First-principles data

## YTeBr (Pmmn, No. 59)
AFQMC on cohesion (against r2SCAN+rVV10) results
AFQMC correction to E_coh: -0.05 eV per atom

## zirconium tantalum boride ZrTa2B6 (P6/mmm, No. 191), (30-32) facet
r²SCAN results
surface formation energy: 2.20 J/m²

## calcium palladium boride Ca3Pd7B2 (R-3m, No. 166)
PBEsol+DMFT at 600 K with a fixed double counting, paramagnetic results
energy gap from paramagnetic DMFT: 0.0 eV
m*/m_band (DMFT): 1.01
γ_DMFT per f.u.: 4.8 mJ/(mol K²)
largest single-axis instantaneous local moment from dynamical mean-field theory: 0.70 μB
largest dynamically screened local magnetic moment along a single axis in the paramagnetic phase (DMFT): 0.02 μB

## strontium nickel copper phosphide Sr3Ni2Cu4P6 (I4/mmm, No. 139)
r²SCAN results
bulk modulus K: 76 GPa

## CrMnB2 (Amm2), (111) surface
r²SCAN results
surface formation energy: 2.70 J/m²

## alpha-silver gallium oxide (R-3m, No. 166)
r2SCAN for the defects, against the other code's G0W0 band edges results
p-type pinning level above the G0W0 valence band edge: -0.39 eV
n-type dopability limit EC − EF (EC from one-shot GW): -0.18 eV

## Zn2OS (I-42d, No. 122)
r²SCAN results
ΔHf: -1.24 eV per atom

## Na2AlBO4 (I-4, No. 82)
HSE results
theoretical bandgap: 6.52 eV

## CaCdTe2 (I-42d), (100) surface
r2SCAN+rVV10 results
surface formation energy: 0.33 J/m²

## η-carbide Mo3Co3C(1 0 0) surface
r²SCAN results
workfunction: 3.89 eV

## sodium platinum aluminum oxide NaPtAlO4 (Imma, No. 74)
HSE results
theoretical bandgap: 1.93 eV

## D022 TaAl3 (I4/mmm)
r²SCAN results
crystallographic density Dx: 6.95 g/cm^3
ΔE vs. competing phases: -119 meV/atom
E_coh per atom: 5.05 eV per atom
density of states at the Fermi level: 0.16 per eV per atom
measured: density 6.74 g/cm³ (tetragonal, theoretical density), cohesive energy 4.79 eV per atom (DO22, derived from heat of formation)